Calculated properties

C40 VSi2 [P6222]
functional: PBEsol
lowest Γ-point phonon frequency excluding acoustic modes (imaginary reported as negative): 156.4 cm-1

orthorhombic ordered Ga0.5Al0.5BP2 [Amm2], -3% biaxial strain in the (001) plane
functional: PET-MAD-S 1.6 (machine-learned potential)
lowest Γ-point phonon frequency excluding acoustic modes (imaginary reported as negative): 116.3 cm-1

trigonal HfNb2Se6 [P-31m]
functional: r2SCAN+D3(BJ)
lowest Γ-point phonon frequency excluding acoustic modes (imaginary reported as negative): 83.51 cm-1

BaPtPb3 [I4mm]
functional: MACE-MPA-0 (machine-learned potential)
lowest Γ-point phonon frequency excluding acoustic modes (imaginary reported as negative): 31.77 cm-1

B2 NiMn [Pm-3m], +0.8% uniaxial strain along [110]
functional: PET-OMat-S (machine-learned potential)
lowest Γ-point phonon frequency excluding acoustic modes (imaginary reported as negative): 239.7 cm-1

hexagonal Ag2Cu3Sr [P6/mmm]
functional: SevenNet-0 (machine-learned potential)
lowest Γ-point phonon frequency excluding acoustic modes (imaginary reported as negative): 21.95 cm-1

CaYCuGa [F-43m]
functional: HSEsol
lowest Γ-point phonon frequency excluding acoustic modes (imaginary reported as negative): 72.12 cm-1

ScIrCoAl [F-43m]
functional: PET-OMat-S (machine-learned potential)
lowest Γ-point phonon frequency excluding acoustic modes (imaginary reported as negative): 177.3 cm-1

orthorhombic AsCa2MgP [Cmc21]
functional: PET-OMat-S (machine-learned potential)
lowest Γ-point phonon frequency excluding acoustic modes (imaginary reported as negative): 91.98 cm-1

cubic iron disilicide (FeSi2) [Fm-3m], +1% biaxial strain in the (111) plane
functional: HSEsol
lowest Γ-point phonon frequency excluding acoustic modes (imaginary reported as negative): 290.9 cm-1

trigonal silicon diselenide (SiSe2) [P-3m1]
functional: r2SCAN+D3(BJ)
lowest Γ-point phonon frequency excluding acoustic modes (imaginary reported as negative): 134.3 cm-1

HfMoS3Te [P3m1], at 4 GPa
functional: r2SCAN+D3(BJ)
lowest Γ-point phonon frequency excluding acoustic modes (imaginary reported as negative): 32.30 cm-1

zircon-type yttrium orthovanadate, -4.5% biaxial strain in the (001) plane, other dimensions held
functional: PBEsol
lowest Γ-point phonon frequency excluding acoustic modes (imaginary reported as negative): -110.0 cm-1
orientationally averaged electronic relative permittivity εr,∞: 4.492
zero-frequency electronic refractive index (directional average): 2.119
linear birefringence (e-ray index minus o-ray index): 0.201
expt.: unstrained YVO4 (I41/amd): refractive index = 1.97 (at 800 nm), size of the birefringence = 0.2225 (single crystal, at 633 nm, 298 K)

cubic Mg2Y [Fd-3m]
functional: r2SCAN
lowest Γ-point phonon frequency excluding acoustic modes (imaginary reported as negative): 101.7 cm-1

Li3AgCl4 [R3m]
functional: r2SCAN
lowest Γ-point phonon frequency excluding acoustic modes (imaginary reported as negative): 21.13 cm-1
orientationally averaged electronic relative permittivity εr,∞: 2.668
zero-frequency electronic refractive index (directional average): 1.633
linear birefringence (e-ray index minus o-ray index): 0.002

Sb3S2 [I4/mmm]
functional: vdW-DF2
lowest Γ-point phonon frequency excluding acoustic modes (imaginary reported as negative): -118.3 cm-1

TiV2Co6Sn3 [Immm]
functional: PBEsol
lowest Γ-point phonon frequency excluding acoustic modes (imaginary reported as negative): 83.07 cm-1

rhombohedral ordered Hg0.75Zn0.25Se [R3m]
functional: Stillinger-Weber (force field)
lowest Γ-point phonon frequency excluding acoustic modes (imaginary reported as negative): 30.39 cm-1

HfTa3Rh4 [Cm], +1.6% biaxial strain in the (001) plane, other dimensions held
functional: PBEsol
lowest Γ-point phonon frequency excluding acoustic modes (imaginary reported as negative): 66.45 cm-1

orthorhombic AuBr2Cl2K2 [Cmmm]
functional: HISS+SOC
lowest Γ-point phonon frequency excluding acoustic modes (imaginary reported as negative): 44.95 cm-1

orthorhombic BiLiRb2 [Cmcm], +2% biaxial strain in the (001) plane, other dimensions held
functional: HSE06
lowest Γ-point phonon frequency excluding acoustic modes (imaginary reported as negative): 37.88 cm-1

rhombohedral Cu5W [R32]
functional: HSE06
lowest Γ-point phonon frequency excluding acoustic modes (imaginary reported as negative): 84.31 cm-1

cubic barium aluminum niobate (Ba2AlNbO6) [Fm-3m]
functional: MACE-MPA-0 (machine-learned potential)
lowest Γ-point phonon frequency excluding acoustic modes (imaginary reported as negative): 130.3 cm-1

cubic magnesium peroxide, -4.5% biaxial strain in the (001) plane
functional: HSE06
lowest Γ-point phonon frequency excluding acoustic modes (imaginary reported as negative): 208.9 cm-1

monoclinic Ca2O8Pb3 [C2/m]
functional: PBEsol
lowest Γ-point phonon frequency excluding acoustic modes (imaginary reported as negative): 72.47 cm-1
orientationally averaged electronic relative permittivity εr,∞: 4.673
zero-frequency electronic refractive index (directional average): 2.162

rhombohedral Ba2LiPd [R3m], on the lattice of Ba2NiLi
functional: r2SCAN
remark: doubtful: differences from other cells or methods may come from unequal k-meshes, smearings or other settings
lowest Γ-point phonon frequency excluding acoustic modes (imaginary reported as negative): 44.02 cm-1

orthorhombic ordered Sn0.5Ge0.5 [Imm2]
functional: SOGGA
lowest Γ-point phonon frequency excluding acoustic modes (imaginary reported as negative): 30.28 cm-1

cubic Cu3W [Pm-3m], on the lattice of WRu3
functional: CHGNet 0.3.0 (machine-learned potential)
lowest Γ-point phonon frequency excluding acoustic modes (imaginary reported as negative): 89.30 cm-1

tetragonal In4N5Y [I-4m2]
functional: HSE06
lowest Γ-point phonon frequency excluding acoustic modes (imaginary reported as negative): 73.56 cm-1

tetragonal Al2P4SiZn [I-42m]
functional: B3LYP+SOC
lowest Γ-point phonon frequency excluding acoustic modes (imaginary reported as negative): 130.4 cm-1

Cd2Sn2SSe3 [Pmm2], on the lattice of Pb2Sn2SSe3
functional: r2SCAN
lowest Γ-point phonon frequency excluding acoustic modes (imaginary reported as negative): -153.7 cm-1

SrZn2F6 [C2/m]
functional: PBEsol
lowest Γ-point phonon frequency excluding acoustic modes (imaginary reported as negative): 72.41 cm-1
orientationally averaged electronic relative permittivity εr,∞: 2.283
zero-frequency electronic refractive index (directional average): 1.511